single Cl atom inserted into amorphous W₄N, mean over cells, no tunneling
functional: r2SCAN + harmonic transition-state theory
remark: not checked against measurements; a most stable site has a host atom moved to another place, and a lower one may have been missed; an unconverged hop may be higher; mostly host atoms move at a saddle, so the prefactor is poor; for H in metallic glasses such barriers are mostly above the measured ones; a learned potential made the glass; may be off by several orders of magnitude
log10 of the diffusivity in m²/s (25 °C): -60.8
log10 of the diffusivity in m²/s (100 °C): -49.9
log10 of the diffusivity in m²/s (400 °C): -30.8

NbSi2 (P6222), P migration by the interstitial mechanism, on the way P takes a site of Si and pushes that atom out, in the fastest direction, along [001]
functional: PBEsol + harmonic transition-state theory on rescaled r2SCAN geometries and vibrations
remark: not checked against measurements; one saddle of the network is mostly a move of host atoms, with an assumed prefactor; most of the impurity would be trapped at vacancies, so a measured diffusivity would be lower
log10 of the diffusivity in m²/s (100 °C): -15.3
log10 of the diffusivity in m²/s (400 °C): -11.3
log10 of the diffusivity in m²/s (800 °C): -9.5
activation energy of diffusion (Arrhenius slope at 400 °C): 0.65 eV
log10 of the diffusion prefactor D0 in m²/s (400 °C): -6.4

Ni2Si (Pnma), S migration by the interstitial mechanism, in the fastest direction, along [010]
functional: PBEsol + harmonic transition-state theory on rescaled r2SCAN geometries and vibrations
remark: not checked against measurements; the small cell strains the interstitial, raising its energy; the small cell strains the saddle, raising its energy; an unconverged hop may be higher; most of the impurity would be trapped at vacancies, so a measured diffusivity would be lower
log10 of the diffusivity in m²/s (100 °C): -9.2
log10 of the diffusivity in m²/s (400 °C): -8.3
log10 of the diffusivity in m²/s (800 °C): -7.9
activation energy of diffusion (Arrhenius slope at 400 °C): 0.16 eV
log10 of the diffusion prefactor D0 in m²/s (400 °C): -7.1

an extra C atom in amorphous TaC, mean over cells, no tunneling
functional: PBEsol + harmonic transition-state theory on rescaled r2SCAN geometries and vibrations
remark: not checked against measurements; the glass itself settled at a site, which makes this unsure; a cell of the glass isn't fully settled; the settled glass's own saddles weren't calculated, which makes the barrier unsure; a most stable site has a host atom moved to another place, and a lower one may have been missed; the chain of hops may not join up in DFT; exchange with the host's own atoms wasn't searched, and may be easier; for H in metallic glasses such barriers are mostly above the measured ones; a learned potential made the glass; may be off by several orders of magnitude
log10 of the diffusivity in m²/s (25 °C): -59.6
log10 of the diffusivity in m²/s (100 °C): -49.0
log10 of the diffusivity in m²/s (400 °C): -30.2

NiSi (Pnma), Br migration by the interstitial mechanism, at rest Br takes a site of Si and pushes that atom out, in the fastest direction, along [010]
functional: r2SCAN+rVV10 + harmonic transition-state theory on rescaled r2SCAN geometries and vibrations
remark: not checked against measurements; the small cell strains the interstitial, raising its energy; the small cell strains the saddle, raising its energy; one saddle of the network is mostly a move of host atoms, with an assumed prefactor; most of the impurity would be trapped at vacancies, so a measured diffusivity would be lower; reaching this path from the most stable site may cost more
log10 of the diffusivity in m²/s (100 °C): -34.0
log10 of the diffusivity in m²/s (400 °C): -22.0
log10 of the diffusivity in m²/s (800 °C): -16.4
activation energy of diffusion (Arrhenius slope at 400 °C): 1.99 eV
log10 of the diffusion prefactor D0 in m²/s (400 °C): -7.1

VSi₂ (P6₂22), B hopping between interstitial positions, in the slowest direction, within the (001) plane
functional: r2SCAN+rVV10 + harmonic transition-state theory on rescaled r2SCAN geometries and vibrations
remark: not checked against measurements; most of the impurity would be trapped at vacancies, so a measured diffusivity would be lower; reaching this path from the most stable site may cost more
log10 of the diffusivity in m²/s (100 °C): -38.8
log10 of the diffusivity in m²/s (400 °C): -24.1
log10 of the diffusivity in m²/s (800 °C): -17.4
activation energy of diffusion (Arrhenius slope at 400 °C): 2.44 eV
log10 of the diffusion prefactor D0 in m²/s (400 °C): -5.9

single O atom inserted into amorphous Ru₇₀Ta₃₀, mean over cells, no tunneling
functional: RPBE + harmonic transition-state theory on rescaled r2SCAN geometries and vibrations
remark: not checked against measurements; the glass itself settled at a site, which makes this unsure; a most stable site has a host atom moved to another place, and a lower one may have been missed; for H in metallic glasses such barriers are mostly above the measured ones; a learned potential made the glass; may be off by several orders of magnitude
log10 of the diffusivity in m²/s (25 °C): -38.0
log10 of the diffusivity in m²/s (100 °C): -31.8
log10 of the diffusivity in m²/s (400 °C): -20.6

Ta₂N (P3̄1m), S hopping between interstitial positions, at rest S takes a site of N and pushes that atom out, in the slowest direction, along [001]
functional: RPBE + harmonic transition-state theory on rescaled r2SCAN geometries and vibrations
remark: not checked against measurements; the lowest interstitial has a host atom off its site, which may take a high barrier to reach; in the undisturbed crystal it would dissolve less, bind to vacancies more strongly and perhaps move faster; one saddle of the network is mostly a move of host atoms, with an assumed prefactor; most of the impurity would be trapped at vacancies, so a measured diffusivity would be lower; reaching this path from the most stable site may cost more
log10 of the diffusivity in m²/s (100 °C): -44.5
log10 of the diffusivity in m²/s (400 °C): -27.5
log10 of the diffusivity in m²/s (800 °C): -19.6
activation energy of diffusion (Arrhenius slope at 400 °C): 2.82 eV
log10 of the diffusion prefactor D0 in m²/s (400 °C): -6.3